Calculated properties

Formula & Symmetry & System & Functional & Remark & Energy of formation [eV] \\
\hline
O$_{4}$SiSn & I4$_{1}$/amd, no. 141 & neutral oxygen vacancy (VO), supercell size: 36 atoms, reference: pure elements & SevenNet-0 (machine-learned potential) & - & 5.25 \\
NbAl12 & Im-3 & neutral Al vacancy, 26-atom cell, Al-rich & PBE & doubtful: it includes the strain energy of another functional's geometry & 1.41 \\
ZrTaC2 & P4/mmm & neutral Zr vacancy, 32-atom cell, from the pure elements & PBEsol & - & 7.04 \\
RhPt & R-3m & neutral H interstitial, 32-atom cell, Pt-rich & SevenNet-l3i5 (machine-learned potential) & - & 0.39 \\
Al$_{2}$AsIn$_{3}$P$_{4}$ & Cm, no. 8 & neutral phosphorus vacancy (VP) (site 2 of 4), supercell size: 30 atoms, reference: pure elements & r2SCAN & - & 3.21 \\
GeC3 & P-4m2 & neutral Ge vacancy, 32-atom cell, C-rich & PBEsol & - & 4.56 \\
alpha-Ga$_{2}$O$_{3}$ & R$\bar{3}$c, no. 167 & neutral oxygen vacancy (VO), supercell of 40 atoms, under oxygen-rich conditions & r2SCAN+rVV10 & doubtful: it includes the strain energy of another functional's geometry & 5.40 \\
As$_{3}$Ga$_{6}$P$_{2}$Sb & P3m1, no. 156 & neutral antisite phosphorus on the gallium sublattice (PGa) (site 5 of 6), supercell size: 36 atoms, reference: pure elements & LDA & doubtful: it includes the strain energy of another functional's geometry & 2.23 \\